Compound & Space group & Theory & Conduction-band effective mass [mₑ] & experiment \\
\hline
Fe$_{3}$TiSn$_{2}$(PO$_{4}$)$_{6}$ & R3 & r2SCAN+U & 29.00 & - \\
SrYCuSe$_{3}$ & Cmcm & r2SCAN meta-GGA & 0.63 & - \\
indium vanadate & Pnc2 & r2SCAN meta-GGA & 3.00 & - \\
Rb$_{2}$PtH$_{4}$ & P4$_{2}$/mnm & r2SCAN meta-GGA & 0.96 & - \\
Mg(HF$_{2}$)$_{2}$ & Fddd & r2SCAN meta-GGA & 0.53 & - \\
Ni$_{2}$P$_{3}$O$_{10}$ & P2$_{1}$/m & r2SCAN+U & 7.30 & - \\
SrLaAlS$_{4}$ & P2$_{1}$/m & r2SCAN meta-GGA & 0.67 & - \\
VOF3 & Cmc21 & r2SCAN+rVV10 & 3.70 & - \\
FrRbAs$_{3}$ & Fmmm & r2SCAN+rVV10 & 0.57 & - \\
Cs$_{2}$La$_{2}$TeS$_{3}$ & P3m1 & r2SCAN+rVV10 & 0.64 & - \\
CsRbC2 & Pnma & r2SCAN meta-GGA & 1.40 & - \\
SrMg$_{2}$P$_{2}$ & P-3m1 & r2SCAN meta-GGA & 0.41 & - \\
C$_{30}$H$_{32}$Cl$_{2}$Cu$_{2}$N$_{6}$O$_{2}$S$_{2}$ & C2/m & r2SCAN+rVV10 & 6.60 & - \\
LuMoO$_{4}$ & C2/c & r2SCAN+U & 1.20 & - \\
Na$_{2}$MgF$_{4}$ & Pbam & r2SCAN meta-GGA & 0.58 & - \\
C28H12F4N4O2S2 & P-1 & r2SCAN+rVV10 & 1.90 & - \\
PrPmV2O8 & I-4m2 & r2SCAN meta-GGA & 1.10 & - \\
Ca$_{4}$BiSbS & Cmcm & r2SCAN+rVV10 & 0.37 & - \\
C8H4N2O2 & P21/c & r2SCAN+rVV10 & 11.00 & - \\
Li$_{5}$GaGe$_{2}$O$_{8}$ & P2$_{1}$ & r2SCAN meta-GGA & 0.48 & - \\
Tl$_{4}$S$_{3}$ & P2$_{1}$/c & r2SCAN+rVV10 & 0.60 & - \\
Sc4TiO4Se4 & C2/m & r2SCAN meta-GGA & 0.28 & - \\
Ag$_{6}$ClF$_{5}$ & C2/m & r2SCAN meta-GGA & 0.39 & - \\
zinc-blende AlAs & F-43m & r2SCAN meta-GGA & 0.33 & electron mass = 0.35 m_e (zincblende, 300 K) \\